tetragonal ZrNi2Al5 [I4/mmm] by phonons alone in PBEsol, at 300 K => electron mean free path at 300 K 13.6 nm
hexagonal ordered Ta0.5Nb0.5C [P63/mmc] by phonons alone in PBEsol, at 300 K => electron mean free path at 300 K 9.2 nm
tetragonal KPdH2 [P4/mmm] by phonons alone in PBEsol, at 300 K => electron mean free path at 300 K 38.6 nm
orthorhombic Ba3Al2Sn2 [Immm] by phonons alone in PBEsol, at 300 K => electron mean free path at 300 K 5.3 nm
orthorhombic PtCuZn [Cmmm] by phonons alone in PBEsol, at 300 K => electron mean free path at 300 K 21.5 nm
hexagonal Sc2GeTe [P-6m2] by phonons alone in r2SCAN, at 300 K => electron mean free path at 300 K 17.0 nm
trigonal SrAlSi2 [P-3m1] by phonons alone in PBEsol, at 300 K => electron mean free path at 300 K 7.1 nm
tetragonal ordered Mg0.5Cd0.5Pd [P4/mmm] by phonons alone in PBEsol, at 300 K => electron mean free path at 300 K 33.3 nm
hexagonal SrPt3Al2 [P6/mmm] by phonons alone in PBEsol, at 300 K => electron mean free path at 300 K 15.8 nm
CaPtBi [F-43m] by phonons alone in r2SCAN, at 300 K => electron mean free path at 300 K 4.5 nm